Task: estimate the r²SCAN+rVV10 result for InCp adsorbed on fluorinated bixbyite In2O3(111), with 10.1 F per nm² (coverage 0.56 per nm², intact) (remark: one of several forms of this termination; a bond of the surface opens).
Answer: shortest interfacial In–In bond (adsorbate–surface) 2.70 Å, shortest In_ads–F_surf bond distance 2.15 Å, largest adsorption-induced change in In-C bond length 0.426 Å and largest change in C-C bond length on adsorption 0.037 Å